[hybrid DFT (HSE06)] Na4SrAs2 (R-3m): calculated smallest direct band-gap energy Eg,dir = 1.16 eV
[r2SCAN+rVV10, from the optical spectrum] CoSeBr (Pmmn): free-carrier plasma energy = 1.63 eV